DFT results

HSE06 hybrid DFT gives a (100) thin film of Fe3Ir8 intermetallic (~8 Å slab cut parallel to the {510} planes of the cubic parent structure) a density of states within about 0.2 eV of the Fermi energy of 0.525 states/eV per atom, a spin polarisation of the electronic states near the Fermi level of -1.58 % and a maximum spin magnetic moment on a single atom of 3.605 μ_B.
HISS gives monoclinic MnBiS2Br in C2/m (remark: not the ground state) a maximum spin magnetic moment on a single atom of 4.660 μ_B.
DFT (PBEsol) gives the (100) surface plane of orthorhombic calcium platinum hydride (CaPtH4) in Immm (d_slab = 3.9 Å) a surface energy γ of 0.46 J m⁻².
r2SCAN meta-GGA predicts that orthorhombic Ti3Co4Al intermetallic in Fmmm has a calculated bandgap of 0.00 eV.
r2SCAN+SOC predicts that the (101) surface plane of tetragonal barium tin phosphide (Ba4SnP) in P4/mmm (d_slab = 9.1 Å) has a density of states within about 0.2 eV of the Fermi energy of 0.491 states/eV per atom.
DFT (PBEsol) gives the point defect V(Rh)^0 (13-fold site) in orthorhombic LaRh6In5 intermetallic in Cmmm (calculated in a cell of 36 atoms) a density of states within about 0.4 eV of the Fermi energy of 0.428 states/eV per atom.
optB88-vdW gives a neutral Y vacancy (next to 4 Cu and 4 Pd) in Y3PdCu2 in P4/mmm (24-atom cell) a density of states within about 0.4 eV of the Fermi energy of 0.745 states/eV per atom.
r2SCAN+SOC gives In substituting for Sn (11-fold site) in Sr3Sn5 in Cmcm (1 in 20) a density of states within about 0.4 eV of the Fermi energy of 0.391 states/eV per atom.